Computed values

C interstitial at the asymmetric Σ23 (5 -14 3)/(-5 -13 6) grain boundary in bcc Mo (40.5° misorientation), site ranked 61 of 82 from the most stable by a learned potential, 0.66 solute atoms per nm² / RPBE (remark: not checked against measurements) / impurity segregation energy from the most stable site in the molybdenum bulk (negative if the impurity is bound): -0.47 eV